Crystal, System, Method, Remark, Segregation energy relative to the same defect in bulk Si (negative = favorable) [eV]
diffusion of the pair of substitutional Ge and a vacancy on Si sites along the Σ5 (310)[001] symmetric tilt grain boundary in diamond-cubic Si, charge state of the defect: 0, DD-PBE0, not checked against measurements; its electronic state is unsure; not relaxed in its magnetic state, -1.63